Formula & Case & Method & Remark & Relative energy with respect to the ferroelectric Pca2_1 film [meV per formula unit] \\
\hline
Hf$_{0.5}$Zr$_{0.5}$O$_2$ (Pca2₁) doped with Ge at 6.25% of the cation sublattice & clamped to the polar phase's (111) plane at +1% biaxial strain, in its own lowest orientation, one quasi-random Hf15Zr15Ge2O64 cell & DFT-LDA & not checked against measurements & 0.0 \\
Sc-doped, O-deficient tetragonal Hf$_{0.5}$Zr$_{0.5}$O$_2$ (P42/nmc) with Sc on 6.25% of cation sites and compensating vacancies on 1.56% of O sites & clamped to the polar phase's (111) plane at -1% biaxial strain, in its own lowest orientation, one quasi-random Hf15Zr15Sc2O63 cell & GGA-PBEsol & the same calculation in r2SCAN+rVV10 missed its lab check & 27.5 \\
HfO$_2$ in space group Pca2₁ (No. 29) & clamped to the polar phase's (011) plane at -1% biaxial strain, in its own lowest orientation & DFT-LDA & not checked against measurements & 0.0 \\
monoclinic polymorph of ZrO$_2$ (space group P21/c) & clamped to the polar phase's (111) plane at -1% biaxial strain, in its own lowest orientation & DFT-LDA & not checked against measurements; the monoclinic phase is strongly distorted & 39.5 \\
monoclinic polymorph of Hf$_{0.5}$Zr$_{0.5}$O$_2$ (space group P21/c) & clamped to the polar phase's (111) plane at 0% biaxial strain, in its own lowest orientation, one quasi-random Hf16Zr16O64 cell & r2SCAN+rVV10 & not checked against measurements; the monoclinic phase is strongly distorted & 47.4 \\
vacancy-compensated Mg-doped ZrO$_2$ in the antipolar Pbca structure, 3.12% Mg on cation sites, 1.56% V_O on O sites & clamped to the polar phase's (001) plane at -1% biaxial strain, in its own lowest orientation, one quasi-random Zr31MgO63 cell & HSE06 on r2SCAN+rVV10 geometries & not checked against measurements & -10.0 \\
La-doped, O-deficient tetragonal Hf$_{0.5}$Zr$_{0.5}$O$_2$ (P42/nmc) with La on 6.25% of cation sites and compensating vacancies on 1.56% of O sites & clamped to the polar phase's (111) plane at -2% biaxial strain, in its own lowest orientation, one quasi-random Hf15Zr15La2O63 cell & r²SCAN & the same calculation in r2SCAN+rVV10 missed its lab check; the tetragonal cell is distorted, and is tetragonal only on average & -12.2 \\
antipolar Pbca-ZrO$_2$ with 6.25% of the host cations replaced by germanium & clamped to the polar phase's (001) plane at -3% biaxial strain, in its own lowest orientation, one quasi-random Zr30Ge2O64 cell & DFT-LDA & not checked against measurements & -57.5 \\
P42/nmc tetragonal HfO$_2$ containing 6.25% silicon on the metal sites & clamped to the polar phase's (001) plane at -3% biaxial strain, in its own lowest orientation, one quasi-random Hf30Si2O64 cell & DFT-LDA & the same calculation in r2SCAN+rVV10 missed its lab check; the tetragonal cell is distorted, and is tetragonal only on average & -43.6 \\
monoclinic P21/c HfO$_2$ with 6.25% cation-site Al doping and 1.56% of O sites vacant for charge compensation & clamped to the polar phase's (001) plane at -3% biaxial strain, in its own lowest orientation, one quasi-random Hf30Al2O63 cell & GGA-PBEsol & not checked against measurements & -49.9 \\
tetragonal (P42/nmc) ZrO2 with Ca on 3.12% of the cation sites and compensating vacancies on 1.56% of the O sites & clamped to the polar phase's (111) plane at -3% biaxial strain, in its own lowest orientation, one quasi-random Zr31CaO63 cell & r2SCAN+rVV10 & this method missed its lab check; the tetragonal cell is distorted, and is tetragonal only on average & -36.4 \\
Ce-doped m-ZrO$_2$ (P21/c), 6.25 cat% Ce & clamped to the polar phase's (001) plane at -2% biaxial strain, in its own lowest orientation, one quasi-random Zr30Ce2O64 cell & r²SCAN & not checked against measurements & -26.3 \\
monoclinic (P21/c) ZrO2 with Ba on 3.12% of the cation sites and compensating vacancies on 1.56% of the O sites & clamped to the polar phase's (001) plane at +1% biaxial strain, in its own lowest orientation, one quasi-random Zr31BaO63 cell & HSE06 on r2SCAN+rVV10 geometries & not checked against measurements & -41.4 \\
Ti-doped m-Hf$_{0.5}$Zr$_{0.5}$O$_2$ (P21/c), 6.25 cat% Ti & clamped to the polar phase's (001) plane at +3% biaxial strain, in its own lowest orientation, one quasi-random Hf15Zr15Ti2O64 cell & HSE06 on r2SCAN+rVV10 geometries & not checked against measurements & -115.2 \\
Sr-substituted polar orthorhombic HfO$_2$ with Sr on 3.12% of cation sites and 1.56% of the O sites vacant to compensate it & clamped to the polar phase's (111) plane at -1% biaxial strain, in its own lowest orientation, one quasi-random Hf31SrO63 cell & GGA-PBEsol & not checked against measurements & 0.0 \\
Gd-substituted polar orthorhombic ZrO$_2$ with Gd on 6.25% of cation sites and 1.56% of the O sites vacant to compensate it & clamped to the polar phase's (001) plane at -2% biaxial strain, in its own lowest orientation, one quasi-random Zr30Gd2O63 cell & GGA-PBEsol & not checked against measurements & -24.0 \\